First-principles data

Within transition-state theory on r2SCAN+rVV10 with rev-vdW-DF2's prefactor, a single Al adatom on uncoated RuO2(110) (remark: this method missed its lab check on barriers; the slab's magnetism may be an artefact) is found to have a single-path hopping rate in the second most favorable direction at 25 °C of 2.8e-17 s⁻¹, a single-path hopping rate in the second most favorable direction at 100 °C of 2.7e-11 s⁻¹, a single-path hopping rate in the second most favorable direction at 250 °C of 0.00018 s⁻¹ and a single-path hopping rate in the second most favorable direction at 400 °C of 1.1 s⁻¹.
Within transition-state theory on r2SCAN+rVV10, a single gallium adatom on the silicon (100)-(2×1) surface with one hydrogen atom bonded to every dimer atom (remark: this method missed its lab check on barriers) is found to have a single-path hopping rate in the second most favorable direction at 25 °C of 4.4e+07 s⁻¹, a single-path hopping rate in the second most favorable direction at 100 °C of 3.6e+08 s⁻¹, a single-path hopping rate in the second most favorable direction at 250 °C of 3.9e+09 s⁻¹ and a single-path hopping rate in the second most favorable direction at 400 °C of 1.5e+10 s⁻¹.